First-principles data

Task: estimate the TPSS result for ordered Sn₀.₅Si₀.₅O₂ in Cmmm, orthorhombic (remark: doubtful: it includes the strain energy of another functional's geometry).
Answer: formation energy from the elements -2.15 eV atom⁻¹

Task: estimate the DFT-r2SCAN result for the (11-20) surface of GaAlBi2 in P3m1 (4.5 Å film).
Answer: electron affinity (EA) 3.55 eV

Q: What does HSE06@PBE give for a Ge1 S1 Sn1 Te1(11-20) slab in R3m, rhombohedral (8.2 Å thick layer)?
A: The calculated minimum vertical band gap is 1.204 eV.

Task: estimate the MEAM (force field) result for Fe2 Mn1 Ni1 in P4/mmm, tetragonal.
Answer: bulk modulus B 162 GPa